Simulation summary

With r2SCAN+rVV10, we obtain for the reaction Si2H5* + H* → SiH2* + SiH4(g) (elimination from an adsorbed fragment; the group's SiH3 leaves with the other site's H) at neighbouring atoms of two dimers in one row (Ge-Si2H5 and Ge-H) on otherwise H-covered Si(001)-2×1 (2.36 nm² cell) (remark: not checked against measurements) an activation barrier of 2.30 eV and a reverse barrier (from the adsorbed products) of 1.47 eV.
Calculations on BH/Ru(10-15) (supercell area of 1.35 nm²) with rev-vdW-DF2 (remark: lies above a mixture of thinner and denser layers in rev-vdW-DF2) yield a mean formation energy per adsorbate (8.9 per nm², against BH3(g) and H2(g)) of -2.00 eV.
Calculations on an O atom (bonded to 1 In and 2 Zn; 2.76 Å from the defect) at interstitial H (charge -1; as a hydroxyl; nearest metals Ga at 2.5 Å, Zn at 2.8 Å, In at 2.9 Å, Ga at 3.0 Å and Zn at 3.3 Å) in amorphous multicomponent oxide with In, Ga and Zn cations in a mole ratio of 1:1:2 with r2SCAN (remark: such values missed their lab check; a learned potential made the glass; metals trap two of the electrons, and in HSE06 such forms are almost never as stable as charge +1; includes a lasting rearrangement of the glass) yield a quadrupole coupling C_Q of ¹⁷O of 3.30 MHz and a field-gradient asymmetry η of 0.41.
Calculations on a free-standing 1.77 nm thick (10-10) film of WC (P-6m2, #187) ([1-210] transport at 300 K, 14 atomic planes, top and bottom surfaces differ, upper one terminated by C) with r2SCAN (remark: not checked against measurements; magnetic here, unlike the bulk, perhaps spuriously; functionals differ widely on its moments; another spin state competes) yield a ballistic conductance per width of 12.1 G₀/nm, a ballistic conductance per cross-sectional area of 0.532 ×10¹⁵ S/m², a ratio to the bulk's ballistic conductance per area of 2.01, a ratio to the bulk's conductivity (at the same constant relaxation time) of 2.26 and a share of the ballistic conductance in the majority spin channel of 48 %.
With HSE06 on r2SCAN geometries, we obtain for an O atom (bonded to 2 In and 1 Zn; 3.75 Å from the defect) at interstitial H (charge -1; as a hydroxyl; nearest metals Zn at 2.4 Å, Zn at 2.4 Å, Zn at 2.5 Å, In at 2.7 Å and In at 3.0 Å) in amorphous In-Zn-O with In:Zn = 1:1 (remark: such values missed their lab check; a learned potential made the glass; it may ionize in a larger cell; metals trap two of the electrons, and in HSE06 such forms are almost never as stable as charge +1) a quadrupole coupling C_Q of ¹⁷O of 5.47 MHz.
Calculations on HF-induced splitting of MoO2(OH)-OMoO2OH (MoO3 model cluster) at its Mo–O bond with H3O⁺ as co-reactant under aqueous conditions (via initial addition of the incoming ligand to the metal, 1 M etchant as a preformed complex, 3 added explicit waters) with LC-ωPBE-D3(BJ)/SMD//B3LYP-D4 (remark: this method missed its lab check; in ωB97M-V/SMD it lies below a neighboring minimum, so is no barrier from that side; includes the metal's uptake of water; the metal may hold too few waters; forms with a further bridge, which can be much lower, were left out) yield a Gibbs energy of the first transition state relative to the separated reactants (Mo-F forms and H transfer, 25 °C) of 26.8 kJ/mol and a Gibbs energy of the third transition state relative to the separated reactants (Mo-O breaks, 25 °C) of 27.6 kJ/mol.
With PBEsol on r2SCAN geometries, we obtain for interstitial ruthenium (Ru_i) in TaSi2 (P6_222, #180) (remark: not checked against measurements) a solution energy (against bulk Ru) of 2.85 eV.
With r2SCAN+rVV10, we obtain for Hf0.5Zr0.5O2:La,Ta (12.5 and 12.5 cat%, respectively) in the monoclinic P21/c phase (fully relaxed Hf12Zr12La4Ta4O64 supercell, one special quasi-random structure) an effective coordination number of La of 6.6, a mean bond length of La of 2.354 Å, an effective coordination number of Hf of 6.7, a mean bond length of Hf of 2.137 Å, an effective coordination number of Zr of 6.6 and a mean bond length of Zr of 2.147 Å.
With RPBE//rev-vdW-DF2, we obtain for N atom adsorbed on Mo(110) at an O precoverage of 10.7 nm⁻² (supercell area of 1.12 nm²) (remark: the same calculation in rev-vdW-DF2 missed its lab check on clean surfaces; the layer rearranges into a higher form than its reference, and a lower one may exist; the layer has a lower arrangement that the search missed) a formation energy (against NH3(g) and H2(g)) of -0.15 eV and a change in adsorption energy from the clean surface (positive if weaker) of 0.43 eV.
With r2SCAN+rVV10, we obtain for the Mo monomer on Cu(100) with a quarter of the first-layer atoms replaced by In (remark: functionals disagree on its spin; the added element's arrangement is assumed) a distance to the nearest Cu atom (at the easiest hop's saddle) of 2.46 Å, a height above the clean surface's outermost atom (at the easiest hop's saddle) of 1.65 Å, a Bader charge (at the easiest hop's saddle) of 0.31 e and a magnitude of its Hirshfeld spin moment (at the easiest hop's saddle) of 4.23 μB.
With r2SCAN, we obtain for an O atom (neighbours Ga at 1.85 Å (which has 4 O), Zn at 1.93 Å (3 O), Zn at 2.23 Å (4 O), In at 2.37 Å (5 O); 3.3 Å from the defect) at an O vacancy (charge +1; the missing O was bonded to 4 Zn; nearest metals Zn at 1.9 Å, Zn at 1.9 Å, Zn at 2.7 Å, Zn at 2.7 Å and Zn at 3.4 Å) in amorphous In-Ga-Zn oxide (In:Ga:Zn = 1:1:4) (remark: a learned potential made the glass; it may ionize in a larger cell; this form is never the stable one in HSE06) a net s spin on the atom (in its PAW sphere) of 0.004 electrons and a net p spin on the atom (in its PAW sphere) of 0.040 electrons.
Calculations on the reaction BN* → B* + N* on Si-terminated NiSi2(111) with rev-vdW-DF2 (remark: the surface itself rearranges) yield a B-N distance in the transition state (breaking bond) of 2.28 Å, a magnitude of the transition state's imaginary frequency (rigid slab) of 208 cm-1, a net Bader charge on the adsorbate in the transition state of -2.70 e and a zero-point correction to the forward barrier of -0.04 eV.
With a mean-field microkinetic model on r2SCAN+rVV10//rev-vdW-DF2 (worse than guessing on published processes), we obtain for thermal ALD of iridium films on Ir(111) from IrCl3, with H2 as the second reactant (doses: 10 Pa for 2 s then 100 Pa for 10 s, with 5 s purges) (remark: this model missed its lab check; self-limited growth) a net Ir growth per cycle (100 °C) of 0.15 atoms/nm² and a net Ir growth per cycle (200 °C) of 3.8 atoms/nm².
With transition-state theory on rev-vdW-DF2//r2SCAN+rVV10, we obtain for the reaction [C5H7O2]* + Hf(OiPr)4 → OiPr* + [C5H7O2]Hf(OiPr)3 (Hf(OiPr)4 = tetraisopropoxohafnium) at a full inhibitor layer of acetylacetone (enol) (bound by Hacac + NH2* → C5H7O2* + NH3; 3.4 per nm²) on amorphous Si3N4, surface groups: 4.3 NH2/nm² + 4.3 NH/nm² (1.16 nm² surface unit cell, gas-phase pressure of 10 Pa) (remark: not checked against measurements; crowded by its periodic images; from a constrained structure, not a true saddle; its edge-sharing tetrahedra may be unusually reactive; one patch of a glass that a learned potential made; the slab has a lower form; with estimated vibrations) a log10 of the rate constant of the reaction from the adsorbed state in s⁻¹ (250 °C) of -42.4.
Calculations on the Σ39 (752)[-111] symmetric tilt grain boundary in CsCl-type IrAl with r2SCAN + Landauer transport (remark: this method missed its lab check on pure metals' clean boundaries; may not be converged) yield a specific resistance of 9.54 fΩ m², a mean electron reflection probability of 74.8 % and a Landauer conductance per area of 0.07839 ×10¹⁵ S/m².
Calculations on Rh2As (Fm-3m) (r2SCAN structure) with LAK yield a ballistic conductance per area (across the (001) plane) of 0.749 ×10¹⁵ S/m², a ballistic conductance per area (across the (110) plane) of 0.711 ×10¹⁵ S/m² and a ballistic conductance per area (across the (111) plane) of 0.724 ×10¹⁵ S/m².
With rev-vdW-DF2, we obtain for HCl/TiN(100), clean surface (coverage 0.86 per nm², reacted: split into Cl (on Ti) and H (on Ti), 1 Cl-H bond opened) (remark: the same calculation in r2SCAN+rVV10 missed its lab check) a reactive adsorption energy from the gas (negative if exothermic) of -1.34 eV.
Calculations on an O atom (bonded to 2 In, 1 Ga and 1 Zn at 1.89 to 2.37 Å) in am-InGaZnO4 (defect-free, melt-quenched sample 7) with LAK on r2SCAN geometries (remark: such values missed their lab check; a learned potential made the glass) yield a quadrupole coupling C_Q of ¹⁷O of -2.49 MHz.
Calculations on the carbon-fluorine pair (C_S–F_S) in molybdenite (MoS2) (P6_3/mmc, #194) (2H polytype, at the measured lattice, charge -1, atom: C with 3 Mo at 1.94 to 1.99 Å and 1 F at 2.51 Å, part of the defect) with r2SCAN yield a Bader charge of C (ground state) of -1.00 e.
With PBEsol, we obtain for Zn-doped monoclinic Hf0.5Zr0.5O2 (P21/c) with Zn on 3.12% of cation sites and charge-compensating vacancies on 1.56% of O sites (in-plane lattice fixed to the polar phase's (001) plane at +2% biaxial strain, most stable orientation of this phase, one Zr16Hf15ZnO63 special quasirandom structure) (remark: not checked against measurements) a mean static permittivity (at fixed strain) of 19.2, a static permittivity normal to the film (at fixed strain, with its long axis in the film's plane and its twofold axis in the film's plane) of 21.6, a mean optical permittivity of 5.07, a lowest principal static permittivity (at fixed strain) of 16.3, a middle principal static permittivity (at fixed strain) of 19.6 and a highest principal static permittivity (at fixed strain) of 21.7.
With ωB97M-V//ωB97X-D3(BJ), we obtain for the gas-phase dissociative ionization e⁻ + SiH(OH)3 → Si(OH)3 + H⁺ + 2 e⁻ (remark: not checked against measurements) a thermochemical threshold energy at 0 K of 17.61 eV.
With ωB97M-V/SMD//B3LYP-D4, we obtain for the rupture of the Si–N linkage of the Si(OH)2-NH moiety in a ring-shaped silicon nitride model cluster, Si(OH)2NH(SiH2NH)2, by the OH⁻ ion in water (3 additional explicit H₂O, etchant at 1 mol L⁻¹, associative reaction path) (remark: this method missed its lab check) an electronic energy of the reactant complex relative to the separated reactants of -77.8 kJ/mol, an electronic energy of the first transition state relative to the separated reactants (Si-O forms) of -26.1 kJ/mol, an electronic energy of the intermediate relative to the separated reactants (adduct) of -62.1 kJ/mol, an electronic energy of the second transition state relative to the separated reactants (Si-N breaks and 2 H transfers) of -20.2 kJ/mol and an electronic energy of the product complex relative to the separated reactants of -116.5 kJ/mol.
With optB88-vdW//rev-vdW-DF2, we obtain for Al(acac)(CH3)2 fragment (acac = acetylacetonate) on the Al/Rh-terminated RhAl(110) surface (acac: acetylacetonate) (remark: the same calculation in rev-vdW-DF2 missed its lab check on binding energies) a harmonic free energy of adsorption at 10 Pa (200 °C) of 0.10 eV, a harmonic free energy of adsorption at 10 Pa (300 °C) of 0.46 eV and a harmonic free energy of adsorption at 10 Pa (400 °C) of 0.80 eV.
Calculations on trimethylaluminium adsorbed on a full inhibitor layer of acetic acid (bound by AcOH + OH* → C2H3O2* + H2O; 3.4 per nm²), less one molecule per cell, on a-SiO2 slab with 4.1 surface OH per nm² (1.45 nm² surface unit cell, gas-phase pressure of 10 Pa) with transition-state theory on r2SCAN+rVV10 (remark: not checked against measurements; one patch of a glass that a learned potential made; the slab has a lower form; with estimated vibrations) yield a log10 of the equilibrium fractional coverage by the intact molecule, ignoring reactions (250 °C) of -3.5.
Calculations on a free-standing 0.75 nm diameter [111] nanowire of AlPt (P2_13, #198) (longitudinal transport at 300 K, one 26-atom Al13Pt13 unit per period) with r2SCAN (remark: not checked against measurements; partly reconstructed from the ideal cut; very sensitive to the Fermi level) yield a ballistic conductance (Fermi level shifted by -0.2 eV) of 1.09 G₀, a ballistic conductance (Fermi level shifted by -0.1 eV) of 0.729 G₀, a ballistic conductance (Fermi level shifted by +0.1 eV) of 1.83 G₀ and a ballistic conductance (Fermi level shifted by +0.2 eV) of 1.92 G₀.
Calculations on the boron-boron pair (B_Si–B_Si) in beta-SiC (lowest-energy configuration for each charge state) with HSE06 (remark: not checked against measurements) yield a change in formation energy at a hydrostatic volume change of -1.5% (charge -1, Fermi level at the valence band top) of -230 meV, a change in formation energy at a hydrostatic volume change of +1.5% (charge -1, Fermi level at the valence band top) of 216 meV, a change in formation energy at +2% biaxial strain in the (001) plane in the most favourable orientation (charge -1, Fermi level at the valence band top) of 175 meV, a change in formation energy at -1% strain under uniaxial stress along [110] in the most favourable orientation (charge -1, Fermi level at the valence band top) of -207 meV and a change in formation energy at +1% strain under uniaxial stress along [110] in the most favourable orientation (charge -1, Fermi level at the valence band top) of 17 meV.
With HSE06, we obtain for the N_O defect in a-In-Ga-Zn-O with a cation ratio of In:Ga:Zn = 3:2:1 (first coordination shell of the O site before defect formation: Ga 1.91 Å, In 2.17 Å, In 2.21 Å, Zn 2.24 Å) (remark: a learned potential made the glass; not checked against measurements, and a related check on crystals missed; a single hole may be bound too weakly; one site in one model) a transition level below conduction band (+1/0) of 1.03 eV, a transition level below conduction band (0/-1) of 0.89 eV, a transition level above valence band (+1/0) of 1.35 eV and a transition level above valence band (0/-1) of 1.49 eV.
With r2SCAN with HSE06 band edges, we obtain for carbon substituting for fluorine (C_F) in rhombohedral YOF (R-3m, #166) (under the most favourable growth conditions for the dopant, Δμ_C = 0 eV and Δμ_F = -5.77 eV relative to the elemental phases) (remark: an unsure finite-size correction; not checked against measurements) a formation energy with Fermi level at valence band top (charge +5) of -9.63 eV and a formation energy with Fermi level at valence band top (charge +4) of -6.73 eV.
Calculations on MoF6 adsorbed on (3 NH2 + 1 NH3) per 4 top Al atoms on AlN(0001) (1.00 nm² surface unit cell, gas-phase pressure of 10 Pa) with transition-state theory on optB88-vdW//r2SCAN+rVV10 (remark: not checked against measurements; includes a surface proton's move; the polar slab has an unscreened field) yield a log10 of the equilibrium fractional coverage by the intact molecule, ignoring reactions (250 °C) of -3.5.
With r2SCAN, we obtain for the 30° Shockley partial in Ge (Fd-3m, #227) (Burgers vector 1/6⟨112⟩, line along ⟨110⟩, glide plane (111), core structure: glide set, with its core atoms paired along the line, dipole array with cores 19 Å apart) (remark: the same calculation in HSE06 missed its lab check) a highest filled level above the bulk valence band (with a bulk gap of 0.34 eV) of 0.09 eV and a lowest empty level above the bulk valence band (with a bulk gap of 0.34 eV) of 0.22 eV.
Calculations on CoSi2 (Fm-3m) (fluorite-type structure, in compression along [111], other stresses relaxed) with r2SCAN (remark: not checked against measurements; approximate; only a few wavevectors were tested) yield a true stress at the first instability (by a soft phonon) of 20.7 GPa and an engineering compressive strain at the first instability of 6.5 %.
Calculations on N(CH3)2 on Si-terminated t-MoSi2(112) (supercell area of 1.24 nm²) with rev-vdW-DF2 (remark: the surface itself rearranges; a forced packing, past saturation) yield a work function (7.3 per nm²) of 3.18 eV and a mean Bader charge per adsorbate (7.3 per nm²) of -0.76 e.